DFT results

- neutral Mo atom interacting with a neutral Hg atom in vacuum, lowest electronic state found, spin-unrestricted: scalar-relativistic r²SCAN expectation value of S² at a separation of 1.5 Å 6.01, expectation value of S² at a separation of 1.6 Å 6.25, expectation value of S² at a separation of 1.8 Å 12.01, expectation value of S² at a separation of 2 Å 12.01, expectation value of S² at a separation of 2.2 Å 12.01, expectation value of S² at a separation of 2.4 Å 12.01
- neutral Cl atom interacting with a neutral Xe atom in vacuum, lowest electronic state found, spin-unrestricted: scalar-relativistic r²SCAN expectation value of S² at a separation of 2 Å 0.75, expectation value of S² at a separation of 2.2 Å 0.75, expectation value of S² at a separation of 2.4 Å 0.75, expectation value of S² at a separation of 2.6 Å 0.75, expectation value of S² at a separation of 2.8 Å 0.76
- neutral He atom interacting with a neutral Ag atom in vacuum, lowest electronic state found, spin-unrestricted: scalar-relativistic r²SCAN expectation value of S² at a separation of 0.7 Å 0.75, expectation value of S² at a separation of 0.8 Å 0.75, expectation value of S² at a separation of 0.9 Å 0.75, expectation value of S² at a separation of 1 Å 0.75, expectation value of S² at a separation of 1.1 Å 0.75, expectation value of S² at a separation of 1.2 Å 0.75
- an isolated pair of neutral Rb and I atoms, lowest electronic state found, spin-unrestricted: scalar-relativistic r²SCAN expectation value of S² at a separation of 0.7 Å 2.00, expectation value of S² at a separation of 0.8 Å 2.00, expectation value of S² at a separation of 0.9 Å 2.00, expectation value of S² at a separation of 1 Å 2.00, expectation value of S² at a separation of 1.1 Å 2.00, expectation value of S² at a separation of 1.2 Å 2.00
- neutral N atom interacting with a neutral Cl atom in vacuum, lowest electronic state found, spin-unrestricted: scalar-relativistic r²SCAN expectation value of S² at a separation of 0.1 Å 2.02, expectation value of S² at a separation of 0.125 Å 2.01, expectation value of S² at a separation of 0.15 Å 0.00, expectation value of S² at a separation of 0.2 Å 0.00, expectation value of S² at a separation of 0.25 Å 0.00, expectation value of S² at a separation of 0.3 Å 0.00
- neutral Ne atom interacting with a neutral Zn atom in vacuum, lowest electronic state found, spin-unrestricted: scalar-relativistic r²SCAN expectation value of S² at a separation of 1.6 Å 0.00, expectation value of S² at a separation of 1.8 Å 0.00, expectation value of S² at a separation of 2 Å 0.00, expectation value of S² at a separation of 2.2 Å 0.00, expectation value of S² at a separation of 2.4 Å 0.00, expectation value of S² at a separation of 2.6 Å 0.00
- neutral H atom interacting with a neutral P atom in vacuum, lowest electronic state found, spin-unrestricted: scalar-relativistic r²SCAN expectation value of S² at a separation of 0.05 Å 2.01, expectation value of S² at a separation of 0.07 Å 2.01, expectation value of S² at a separation of 0.1 Å 2.01, expectation value of S² at a separation of 0.125 Å 2.01, expectation value of S² at a separation of 0.15 Å 2.01, expectation value of S² at a separation of 0.2 Å 2.01
- neutral Mg atom interacting with a neutral Au atom in vacuum, lowest electronic state found, spin-unrestricted: scalar-relativistic r²SCAN expectation value of S² at a separation of 0.6 Å 3.76, expectation value of S² at a separation of 0.7 Å 3.75, expectation value of S² at a separation of 0.8 Å 3.75, expectation value of S² at a separation of 0.9 Å 3.76, expectation value of S² at a separation of 1 Å 3.75, expectation value of S² at a separation of 1.1 Å 3.75
- neutral Na atom interacting with a neutral Cs atom in vacuum, lowest electronic state found, spin-unrestricted: scalar-relativistic r²SCAN (remark: the basis may hold a barely bound electron too tightly) expectation value of S² at a separation of 0.35 Å 0.00
- neutral Cu atom interacting with a neutral Pt atom in vacuum, lowest electronic state found, spin-unrestricted: scalar-relativistic r²SCAN expectation value of S² at a separation of 0.8 Å 0.76, expectation value of S² at a separation of 0.9 Å 0.77, expectation value of S² at a separation of 1 Å 0.77, expectation value of S² at a separation of 1.1 Å 0.77, expectation value of S² at a separation of 1.2 Å 0.76, expectation value of S² at a separation of 1.3 Å 0.76
- an isolated pair of neutral Cl and Ag atoms, lowest electronic state found, spin-unrestricted: scalar-relativistic r²SCAN expectation value of S² at a separation of 0.25 Å 0.00, expectation value of S² at a separation of 0.3 Å 2.01, expectation value of S² at a separation of 0.35 Å 2.03, expectation value of S² at a separation of 0.4 Å 2.01, expectation value of S² at a separation of 0.45 Å 0.00, expectation value of S² at a separation of 0.5 Å 0.00
- neutral Zr atom interacting with a neutral Re atom in vacuum, lowest electronic state found, spin-unrestricted: scalar-relativistic r²SCAN expectation value of S² at a separation of 0.8 Å 0.76, expectation value of S² at a separation of 0.9 Å 0.75, expectation value of S² at a separation of 1 Å 0.75, expectation value of S² at a separation of 1.1 Å 0.75, expectation value of S² at a separation of 1.2 Å 0.75, expectation value of S² at a separation of 1.3 Å 0.75